- monoclinic Mg2Rh3O8 in C2/m: r²SCAN second-order elastic constant C46 -1.3 GPa
- LaZn5 in P6/mmm: r²SCAN second-order elastic constant C11 117 GPa, second-order elastic constant C12 67.9 GPa, second-order elastic constant C13 51.6 GPa, second-order elastic constant C33 158 GPa, second-order elastic constant C44 59.6 GPa
- Na2TlSb in Fm-3m: r2SCAN+rVV10 second-order elastic constant C11 53.7 GPa, second-order elastic constant C12 17.1 GPa, second-order elastic constant C44 26.4 GPa
- hexagonal Ba2IrO6 in P63mc: r²SCAN second-order elastic constant C11 129 GPa, second-order elastic constant C12 59.1 GPa, second-order elastic constant C13 50.8 GPa, second-order elastic constant C33 107 GPa, second-order elastic constant C44 29.4 GPa
- triclinic MgCo5(P2O7)4 in P-1: r2SCAN+U second-order elastic constant C24 -21.5 GPa, second-order elastic constant C25 -5.7 GPa, second-order elastic constant C26 10.9 GPa, second-order elastic constant C34 -12.2 GPa, second-order elastic constant C35 6.8 GPa, second-order elastic constant C36 3.6 GPa
- orthorhombic SrB2S4 in Cccm: r²SCAN second-order elastic constant C11 171 GPa, second-order elastic constant C12 20.3 GPa, second-order elastic constant C13 19.6 GPa, second-order elastic constant C22 75.1 GPa, second-order elastic constant C23 28.1 GPa, second-order elastic constant C33 74.6 GPa
- tetragonal V2Pd3 in I4/mmm: r²SCAN second-order elastic constant C11 286 GPa, second-order elastic constant C12 45.1 GPa, second-order elastic constant C13 127 GPa, second-order elastic constant C33 252 GPa, second-order elastic constant C44 95.7 GPa, second-order elastic constant C66 27.5 GPa
- CaIrVO6 in C2/c: r²SCAN second-order elastic constant C11 241 GPa, second-order elastic constant C12 100 GPa, second-order elastic constant C13 77.3 GPa, second-order elastic constant C22 193 GPa, second-order elastic constant C23 77.6 GPa, second-order elastic constant C33 136 GPa
- monoclinic Y2Pd3Au2 in C2/m: r²SCAN second-order elastic constant C11 177 GPa, second-order elastic constant C12 99.6 GPa, second-order elastic constant C13 83.9 GPa, second-order elastic constant C22 158 GPa, second-order elastic constant C23 109 GPa, second-order elastic constant C33 141 GPa
- rhombohedral RbCeTe2 in R-3m: r2SCAN+rVV10 second-order elastic constant C11 53.4 GPa, second-order elastic constant C12 15.4 GPa, second-order elastic constant C13 19.4 GPa, second-order elastic constant C33 43.5 GPa, second-order elastic constant C44 19.9 GPa, second-order elastic constant C14 8.9 GPa
- Fe2Pd8In in C2/m: r²SCAN second-order elastic constant C46 2.5 GPa
- orthorhombic La3Ni3Al in Cmcm: r²SCAN second-order elastic constant C44 25.7 GPa, second-order elastic constant C55 4.0 GPa, second-order elastic constant C66 4.1 GPa
- orthorhombic YRh6Ga5 in Cmmm: r²SCAN second-order elastic constant C44 71.1 GPa, second-order elastic constant C55 74.6 GPa, second-order elastic constant C66 82.7 GPa
- trigonal C7H3N2NaO6 in P3121: r2SCAN+rVV10 second-order elastic constant C11 51.5 GPa, second-order elastic constant C12 19.0 GPa, second-order elastic constant C13 13.7 GPa, second-order elastic constant C33 31.9 GPa, second-order elastic constant C44 12.9 GPa, second-order elastic constant C14 -5.1 GPa
- TiW3(PO4)6 in P1: r2SCAN+U second-order elastic constant C11 120 GPa, second-order elastic constant C12 6.1 GPa, second-order elastic constant C13 45.2 GPa, second-order elastic constant C22 94.1 GPa, second-order elastic constant C23 46.0 GPa, second-order elastic constant C33 71.4 GPa
- Ti3VRh2 in P4/mmm: r²SCAN second-order elastic constant C11 234 GPa, second-order elastic constant C12 160 GPa, second-order elastic constant C13 123 GPa, second-order elastic constant C33 292 GPa, second-order elastic constant C44 68.5 GPa, second-order elastic constant C66 71.7 GPa